DFT results

At the DFT (PBE) level, La2BiAlO6 (space group P4/mmm) (remark: doubtful) shows a density of states within about 0.2 eV of the Fermi energy of 0.339 states/eV per atom.
At the DFT (PBEsol) level, cubic PtAu (space group Pm-3m) shows a density of states within about 0.2 eV of the Fermi energy of 0.726 states/eV per atom and an average Fermi velocity of 4.597 10⁵ m/s.
At the optB88-vdW level, monoclinic Na6ZnSn2 (space group C2/m) shows a density of states within about 0.2 eV of the Fermi energy of 0.096 states/eV per atom.
According to TPSS, Ge2SbGaTe5 (space group P3m1) (+1% biaxial strain in the (0001) plane) (remark: doubtful) has a density of states within about 0.2 eV of the Fermi energy of 0.242 states/eV per atom.
At the DFT (PBEsol) level, orthorhombic ordered TiTa0.5Nb0.5N2 (space group Pmm2) (lattice fixed to that of Zr2TaNbN4) shows a density of states within about 0.2 eV of the Fermi energy of 0.453 states/eV per atom.
According to DFT (PBE), CaIrO2S (space group P4/mmm) has a density of states within about 0.2 eV of the Fermi energy of 0.745 states/eV per atom.
According to DFT (PBE), TaNb2P3 (space group Cm) has a density of states within about 0.2 eV of the Fermi energy of 0.226 states/eV per atom.
At the DFT (PBEsol) level, rock-salt vanadium carbide (space group Fm-3m) shows a density of states within about 0.2 eV of the Fermi energy of 0.539 states/eV per atom and an average Fermi velocity of 4.846 10⁵ m/s.
According to DFT (PBEsol), rhombohedral AlNi (space group R-3m) ((0001) in-plane biaxial strain of +4.5%) has a density of states within about 0.2 eV of the Fermi energy of 0.386 states/eV per atom, an average Fermi velocity of 6.658 10⁵ m/s, a strain energy of 38.47 meV per atom and a mean in-plane stress σ∥ (positive = tensile) of 10.44 GPa.
According to DFT (PBEsol), orthorhombic NiCdGa4Bi4 (space group C222) (at 4.5 gigapascals) has a density of states within about 0.2 eV of the Fermi energy of 0.463 states/eV per atom.
At the PW91 level, Hf2Ta3N5 (space group R-3m) (remark: doubtful) shows a density of states within about 0.2 eV of the Fermi energy of 0.365 states/eV per atom.
At the DFT (PBE) level, orthorhombic Nb3B4 (space group Immm) ((001) in-plane biaxial strain of -2%) shows a density of states within about 0.2 eV of the Fermi energy of 0.293 states/eV per atom, a strain energy of 16.59 meV per atom and a mean in-plane stress σ∥ (positive = tensile) of -12.78 GPa.
According to LDA (VWN), orthorhombic Sc2ZrAs2Se2 (space group Pmmm) ((001) in-plane biaxial strain of +2%) has a density of states within about 0.2 eV of the Fermi energy of 0.387 states/eV per atom.
At the DFT (LDA) level, trigonal Ge2Al2Te5 (space group P-3m1) (remark: doubtful) shows a density of states within about 0.2 eV of the Fermi energy of 0.130 states/eV per atom.
At the DFT (r2SCAN) level, tetragonal LiCdH2 (space group P4/mmm) (at 2.5 gigapascals) shows a density of states within about 0.2 eV of the Fermi energy of 0.161 states/eV per atom and an average Fermi velocity of 9.264 10⁵ m/s.
According to LAK, cubic Pt (platinum) (space group Fm-3m) has a density of states within about 0.2 eV of the Fermi energy of 1.851 states/eV per atom and an average Fermi velocity of 3.998 10⁵ m/s.